DFT results

Crystal  Symmetry  Case  Functional  Remark  Result  measured
monoclinic In₃Ga₂AlSb₆  Cm  (001) biaxial strain, ε = +0.75%  MACE-MPA-0+D3(BJ) (machine-learned potential)  -  elastic strain energy 1.102 meV atom⁻¹; average in-plane normal stress (+ tensile, − compressive) 0.735 GPa  -
tetragonal SrCaHf₂O₆  I4̄2m  (001) biaxial strain, ε = -1.2%  r2SCAN  -  theoretical minimum direct band gap 4.774 eV  -
2H-tungsten diselenide  -  (0001) biaxial strain, ε = -1.5%  GW (G0W0 from PBE)  -  theoretical bandgap 1.19 eV  WSe2 (P63/mmc): band gap 1.2 eV (n-type)
Ga5BAs6  P3m1  -1.5% biaxial strain in the (10-10) plane  PBEsol  doubtful  elastic strain energy 4.715 meV atom⁻¹  -